Calculations on the (0 0 1) surface plane of marcasite ferrous disulfide (8.5 Å thin film) with r2SCAN (remark: doubtful) yield an E_vac − E_CBM of 4.99 eV.
With r2SCAN, we obtain for the (0001) surface plane of hexagonal PrH3O3 (3.7 Å thin film) a magnetic moment of 0.29 Bohr magnetons per atom.